Computed values

1. HfO2:Si (6.25 cat%) in the monoclinic P21/c phase, stress-free, one quasi-random Hf30Si2O64 cell: PBEsol mean static dielectric constant at fixed strain 18.0, smallest principal static relative permittivity, strain-clamped 15.6, intermediate principal component of the static permittivity tensor (clamped) 18.3, largest principal low-frequency dielectric constant, clamped (fixed strain) 20.1